With transition-state theory on rev-vdW-DF2//r2SCAN+rVV10, we obtain for aniline adsorbed on clean Co(0001) surface (0.84 nm² supercell, gas pressure 10 Pa) (remark: this method missed its lab check on desorption) a log10 of the equilibrium fractional coverage by the intact molecule at 250 °C, ignoring reactions of 0.0.
Calculations on migration of the $\mathrm{Zn_{Ta}}$–$\mathrm{V_{Ta}}$ pair in θ-TaN (#187) (path: the lowest for long-range travel within one plane) with RPBE (remark: not checked against measurements) yield a diffusion barrier of 2.83 eV, a volume of migration, defined as +∂E$_m$/∂p of 3.3 Å³, a ∂E$_m$/∂ε$_{biax}$ in the (001) plane, tensile strain positive of -178 meV/%, a smallest signed change in migration barrier per unit tensile strain over all orientations, uniaxial stress along [100] of -93 meV/% and a highest change in migration barrier per unit tensile strain over all orientations, uniaxial stress along [100] of -2 meV/%.
Calculations on the oxygen-vacancy pair ($\mathrm{O_{i}}$–$\mathrm{V_{Si}}$) in β-Si$_3$N$_4$ (charge -3, spin 1/2, about Cs symmetry, nucleus: N with 2 Si at 1.61 to 1.62 Å, 2.71 Å from the atom with the most spin, mean of 2 alike) with DD-PBE0 on HSE06 geometries yield an isotropic hyperfine parameter A$_{iso}$ of ¹⁴N of 1.91 MHz, an axial part b of the ¹⁴N hyperfine interaction (A∥ = a$_{iso}$ + 2b) of 0.93 MHz, a quadrupolar coupling constant C$_Q$ for nitrogen-14 of 1.06 MHz and a Voronoi spin population of the atom of 0.013 electrons.
With ωB97M-V/SMD//B3LYP-D4 with no outer waters, we obtain for the reaction [Cr(NH$_3$)$_3$(H$_2$O)$_3$]³⁺ + NH$_3$ ⇌ [Cr(NH$_3$)$_4$(H$_2$O)$_2$]³⁺ + H$_2$O in aqueous solution (remark: this method missed its lab check; the method's mean absolute error on like measurements is 8.1 log units) a lg K for complex formation at 25 °C of 6.3 and a standard reaction Gibbs energy at 25 °C of -36.0 kJ mol⁻¹.
Calculations on an O atom (bonded to 3 In; to 4 In without the defect; 3.17 Å from the defect) at interstitial H (charge -1; as a hydroxyl; nearest metals Ga at 2.5 Å, Zn at 2.5 Å, In at 2.7 Å, Zn at 3.0 Å and In at 3.1 Å) in amorphous InGaZnO4 of low density (5.24 g/cm³) with DFT (r2SCAN) (remark: such values missed their lab check; a learned potential made the glass; it may ionize in a larger cell; metals trap two of the electrons, and in HSE06 such forms are almost never as stable as charge +1; includes a lasting rearrangement of the glass) yield a ¹⁷O quadrupole coupling constant (C_Q) of 5.29 MHz and an asymmetry parameter η of the electric field gradient tensor of 0.59.
With hybrid DFT (HSE06), we obtain for interstitial Al in 4H-SiC (P63mc) (4H polytype, charge +3) a d(Al–C) for the 4 closest C atoms of 1.88 Å, a radial force constant k$_r$ between Al and each of its 4 nearest C neighbours of 12.8 eV/Å², a d(Al–Si) for the 6 closest Si atoms of 2.36 Å and a radial force constant k$_r$ between Al and each of its 6 nearest Si neighbours of 9.7 eV/Å².
With DFT-PBEsol, we obtain for Au_6 cluster supported on a MoS$_2$ monolayer (before reaction with the surface) (remark: the same calculation in r2SCAN+rVV10 missed its lab check; the flat form isn't level) an energy of the heaped or upright form less the flat-lying form of -0.26 eV.
Calculations on the reaction [C2H5S]* + HfCp(NMe2)3 → NMe2* + [C2H5S]Hf(C5H5)(NMe2)2 (HfCp(NMe2)3 = (cyclopentadienyl)tris(dimethylamido)hafnium) at a full inhibitor layer of ethanethiol (bound by EtSH → C2H5S* + ½ H2; 6.3 per nm²), less one molecule per cell, on clean Ru(0001) surface (A = 1.57 nm² per cell) with optB88-vdW//r2SCAN+rVV10 (remark: not checked against measurements; from a constrained structure, not a true saddle) yield a transition-state level, with the zero of energy at the separated reactants of 3.79 eV and a ΔE‡ (from the adsorbed state) of 4.64 eV.
With DFT (r2SCAN), we obtain for an In atom (bonded to 5 O; to 6 O without the defect; 2.62 Å from the defect) at an O vacancy (charge 0; the missing O was bonded to 2 In and 2 Zn; nearest metals In at 1.4 Å, Zn at 1.8 Å, Zn at 2.6 Å, In at 2.6 Å and Zn at 3.1 Å) in amorphous InGaZnO_x (In/Ga/Zn molar ratio 5/1/3) (remark: such values missed their lab check, which had only other elements; a learned potential made the glass) a nuclear quadrupole interaction constant C_Q(¹¹⁵In) of 174 MHz and an asymmetry parameter η of the electric field gradient tensor of 0.14.
Calculations on interstitial Si in α-quartz SiO2 (P3221) (charge +1, spin 1/2, about C1 symmetry, nucleus: O with 2 Si at 1.60 to 1.64 Å, 2.78 Å from the atom with the most spin) with r2SCAN on HSE06 geometries (remark: the state is in doubt) yield a nuclear quadrupole coupling constant of ¹⁷O of -5.12 MHz and a Voronoi spin population of the atom of 0.067 electrons.
With B2GP-PLYP-D3(BJ)//ωB97X-D3(BJ), we obtain for S⁺ fragment ion production via e⁻ + CrS$_3$ → CrS$_2$ + S⁺ + 2e⁻ in the gas phase (remark: not checked against measurements; an electronic state is unsure) a thermochemical threshold at 0 K of 14.01 eV.
With optB88-vdW//rev-vdW-DF2, we obtain for AlI + H → Al + HI (all species adsorbed on Cu(111)) (remark: the same calculation in rev-vdW-DF2 missed its lab check; no saddle, and the path may rise further; the top lies below the separated reactants or products) a proposed-path barrier height with the reactants adsorbed far apart as the zero of energy of 1.76 eV.
With r2SCAN+rVV10, we obtain for an N atom (in C10H31N5Ta; bonded to 2 C and Ta; one of 4 alike) of reacted Ta(NMe2)5 (turned into C10H31N5Ta (with H from the slab, on Hf and O)) on (-111)-oriented monoclinic HfO$_2$ after surface hydroxylation (2.3 × 10¹⁴ terminal and 2.3 × 10¹⁴ bridging OH groups/cm²) (coverage 0.76 × 10¹⁴ cm⁻²) (remark: other products may be lower) a bond length d(N-C) of 1.45 Å, a bond length d(N-Ta) of 2.06 Å and a z − z(top heavy atom of the adsorbate-free surface) of 2.4 Å.
With r2SCAN-D4//PBE0-D3(BJ), we obtain for the gas-phase reaction Te(OtBu)2 → Te(OH)(OtBu) + Me2C=CH2 (remark: not checked against measurements) a ΔH(298 K) of reaction of 71.2 kJ mol⁻¹.
Calculations on the reaction Co(CH2CHCH2)(CO)3(g) + SiH3Cl(g) → CoSi(s) + 1/2 C2H4(g) + C2H2(g) + 3 CO(g) + 3/2 H2(g) + HCl(g) with ωB97M-V with measured sublimation enthalpies and rev-vdW-DF2's formation energy of the solid (remark: this method missed its lab check) yield an enthalpy change of the reaction at 298 K of 1.53 eV.
Calculations on gaseous WOCl4(SMe2) (name: tetrachloro(dimethyl sulfide)oxotungsten) with B2GP-PLYP-D3(BJ)//ωB97X-D3(BJ) (remark: not checked against measurements; DFT may falsely share the charge between the ion's pieces) yield an IP_ad (cation is a complex of weakly interacting fragments) of 8.86 eV.